Calculated properties

transition-state theory on rev-vdW-DF2//r2SCAN+rVV10 gives the reaction Mo(PhEt)2 → C16H19Mo* + H* (by C-H scission; Mo(PhEt)2 = bis(ethylbenzene)molybdenum) on bare W(110) (1.13 nm² cell, gas at 10 Pa) (remark: this method missed its lab check on sticking probabilities; a lower, reacted state exists; a structure isn't fully relaxed; assumes that the H is carried off; crowded by its periodic images; the adsorbed molecule has a nearly broken bond) a log10 of net reaction events per site per second at 150 °C, disregarding competing reactions of 3.7, a log10 of net reaction events per site per second at 250 °C, disregarding competing reactions of 4.1, a log10 of net reaction events per site per second at 350 °C, disregarding competing reactions of 4.1 and a log10 of net reaction events per site per second at 450 °C, disregarding competing reactions of 4.0.
transition-state theory on rev-vdW-DF2//r2SCAN+rVV10 predicts that the reaction N-H* + HfCp(NMe2)3 → N-Hf(C5H5)(NMe2)2* + HNMe2 (HfCp(NMe2)3 = (cyclopentadienyl)tris(dimethylamido)hafnium) at a full inhibitor layer of benzotriazole (bound by benzotriazole + NH2* → C6H4N3* + NH3; 3.4 per nm²), less one molecule per cell, on a-Si3N4 surface bearing 4.3 NH2 groups and 4.3 NH groups per nm² (1.16 nm² slab cell, gas phase at 10 Pa) (remark: not checked against measurements; its edge-sharing tetrahedra may be unusually reactive; one patch of a glass that a learned potential made; the slab has a lower form; with estimated vibrations) has a log10 of net reaction events per site per second at 150 °C, disregarding competing reactions of -18.8, a log10 of net reaction events per site per second at 250 °C, disregarding competing reactions of -16.4 and a log10 of net reaction events per site per second at 350 °C, disregarding competing reactions of -14.8.
transition-state theory on optB88-vdW//r2SCAN+rVV10 gives the reaction PCl3 → PCl2* + Cl* on OH-terminated amorphous HfO2 (6.7 OH nm⁻²) (1.19 nm² slab cell, gas phase at 10 Pa) (remark: r2SCAN+rVV10 missed its lab check on sticking probabilities; an unconfirmed saddle; one patch of a glass that a learned potential made; other bonds change too; the product can fall back, so it assumes a further step that takes 1 s; with estimated vibrations) a log10 of net reaction events per site per second at 150 °C, disregarding competing reactions of 3.7, a log10 of net reaction events per site per second at 250 °C, disregarding competing reactions of 2.8, a log10 of net reaction events per site per second at 350 °C, disregarding competing reactions of 1.6 and a log10 of net reaction events per site per second at 450 °C, disregarding competing reactions of -0.3.
transition-state theory on rev-vdW-DF2//r2SCAN+rVV10 gives the reaction [C4H9S]* + Ru(EtCp)(dmpd) → dmpd* + [C4H9S]Ru(EtCp) (Ru(EtCp)(dmpd) = (2,4-dimethylpentadienyl)(ethylcyclopentadienyl)ruthenium) at a full inhibitor layer of butanethiol (bound by BuSH → C4H9S* + ½ H2; 5.7 per nm²), less one molecule per cell, on bare Ru(0001) (1.57 nm² cell, gas at 10 Pa) (remark: not checked against measurements; a higher saddle may lie on the way; from a constrained structure, not a true saddle; the separated products may be too high; with estimated vibrations) a log10 of net reaction events per site per second at 150 °C, disregarding competing reactions of -37.0, a log10 of net reaction events per site per second at 250 °C, disregarding competing reactions of -29.4 and a log10 of net reaction events per site per second at 350 °C, disregarding competing reactions of -24.5.
transition-state theory on optB88-vdW//r2SCAN+rVV10 gives the reaction MoCl5 → MoCl4* + Cl* (opening one of the surface's Si-O bonds) on fluorine-functionalized amorphous SiO2 at a coverage of 4.1 F/nm² (1.45 nm² slab cell, gas phase at 10 Pa) (remark: r2SCAN+rVV10 missed its lab check on sticking probabilities; one patch of a glass that a learned potential made; the product can fall back, so it assumes a further step that takes 1 s; the slab has a lower form; with estimated vibrations) a log10 of net reaction events per site per second at 150 °C, disregarding competing reactions of -8.4, a log10 of net reaction events per site per second at 250 °C, disregarding competing reactions of -8.8, a log10 of net reaction events per site per second at 350 °C, disregarding competing reactions of -9.7 and a log10 of net reaction events per site per second at 450 °C, disregarding competing reactions of -10.3.
transition-state theory on r2SCAN+rVV10 gives the reaction O-H* + HfCp2Cl2 → O-Hf(C5H5)2Cl* + HCl (HfCp2Cl2 = dichlorobis(cyclopentadienyl)hafnium) on OH-terminated amorphous Al2O3 (7.2 OH nm⁻²) (1.11 nm² slab cell, gas phase at 10 Pa) (remark: this method missed its lab check on sticking probabilities; no saddle was found; one patch of a glass that a learned potential made; the slab has a lower form; with estimated vibrations) a log10 of net reaction events per site per second at 150 °C, disregarding competing reactions of 4.1, a log10 of net reaction events per site per second at 250 °C, disregarding competing reactions of 4.1, a log10 of net reaction events per site per second at 350 °C, disregarding competing reactions of 4.0 and a log10 of net reaction events per site per second at 450 °C, disregarding competing reactions of 4.0.